DFT results

Zr4Hf3N7 (space group C2/m), +3% biaxial strain in the (001) plane | vdW-DF | electronic density of states near the Fermi level (within about 0.4 eV): 0.306 states/eV per atom
In$_2$GaAlO$_6$ (space group No. 146) | PBE+D3 | effective mass of electrons: 0.21 m₀
Pd$_3$Ni$_5$Si$_8$ (space group No. 6) | MACE-MPA-0 (machine-learned potential) | atomic volume: 13.1 Å^3/atom
WCrO4 (space group P-421m), -1.5% biaxial strain in the (110) plane | r2SCAN | calculated E$_g$^dir: 0.515 eV